{"formula": "hexagonal Mg4Pt2GaSn intermetallic", "sg": "P-6m2", "case": "uniaxial strain ∥ [1-100]: +0.5%", "xc": "r2SCAN meta-GGA", "unit cell dimension a [Å]": 4.504, "unit cell dimension c [Å]": 8.531, "density [g cm⁻³]": 7.518, "mean distance to the closest neighbouring atom [Å]": 2.677, "shortest bond length from Pt to its first coordination sphere [Å]": 2.591, "largest Pt–ligand distance in the first coordination shell [Å]": 3.029}